{"compound": "HfO2/SiO2 dielectric stack on the (001) surface of Si0.75Ge0.25 constrained in plane to the Si lattice constant", "system": "O atom (bonded to 2 Si at 1.61 to 1.65 Å with an angle of 143°; 4.2 Å from the defect's centre; 0.6 Å into the amorphous SiO2 from the Si0.75Ge0.25/SiO2 interface at the channel's upper face) at a Si vacancy with added H (charge -1; 2.6 Å into the Si0.75Ge0.25 from the Si0.75Ge0.25/SiO2 interface at the channel's upper face) in a stack", "method": "HSE06 ΔSCF", "remark": "atoms' shifts narrowly missed their lab check; one small model of the interface; the alloy is an ordered stand-in", "change in the same atom's O 1s binding energy on introducing the defect [eV]": -0.21}
{"compound": "amorphous In-Ga-O with In:Ga = 1:5", "system": "Ga atom (bonded to 4 O; 2.31 Å from the defect) at an O vacancy holding two H (charge +2; as one H on metal and a hydroxyl; the missing O was bonded to 3 Ga; nearest metals Ga at 1.9 Å, Ga at 2.2 Å, Ga at 2.3 Å, In at 3.5 Å and Ga at 3.7 Å)", "method": "r2SCAN", "remark": "such values missed their lab check; a learned potential made the glass", "NQCC C_Q for Ga-71 [MHz]": 27.9, "electric-field-gradient (EFG) asymmetry η": 0.25}
{"compound": "C", "space_group": "Fd-3m, #227", "system": "Pd(C) center, charge -1, spin 3/2, about Td symmetry, nucleus: C with 3 C at 1.49 Å and 1 Pd at 1.87 Å, 1.87 Å from the atom with the most spin, mean of 4 alike", "method": "r2SCAN on HSE06 geometries", "remark": "in a test radical the isotropic part was over 25% off the all-electron value", "A_iso(¹³C) [MHz]": 18.9, "axial component b of the carbon-13 hyperfine tensor (A∥ = a + 2b) [MHz]": 13.8}
{"compound": "Ru(0001)-(2×2) with 0.25 ML of O in hcp sites", "system": "surface Ru atom (bonded to 9 Ru, and to Cl and W of the adsorbate; 1.1 Å below the adsorbate-free surface's top heavy atom) beside reacted WCl6 (split into Cl4W (on O and Ru) and 2 × Cl (on Ru)), coverage 0.99 per nm²", "method": "r2SCAN ΔSCF on r2SCAN+rVV10 geometries", "remark": "its lab check passed, but had no case like this; other products may be lower", "Ru 3d5/2 core-level binding energy relative to EF (calibrated against one experimental peak) [eV]": 279.73, "Ru 3d5/2 chemical shift referenced to the substrate's own Ru 3d5/2 line [eV]": -0.27, "initial-state component of the Ru 3d5/2 binding energy shift with respect to the substrate line [eV]": -0.23, "final-state contribution to the Ru 3d5/2 core-level shift relative to the substrate peak [eV]": -0.04}